Simulation summary

When Zr₂TaMoC₄ (space group P1) is calculated with DFT (r2SCAN), the lattice constant a is 3.217 angstrom, the lattice parameter b is 5.565 angstrom and the c is 5.574 angstrom.
When Sr₂AuCu(100) (space group P2₁/m) (11.5 Å film) is calculated with vdW-DF, the surface energy σ is 0.7 J/m2.
When Ca₂Cu₇Al₃ (space group P2/m) is calculated with DFT (r2SCAN), the near-Fermi-level density of states (DOS, window half-width ≈ 0.4 eV) is 0.413 states/eV per atom.
We ran mBEEF on an indium dopant on a selenium site (In_{Se}) (site 1 of 2) in selenium disulfide (space group P1) (1 in 12) (remark: doubtful) and found that its total spin magnetic moment of the cell is 0.998 μ_B.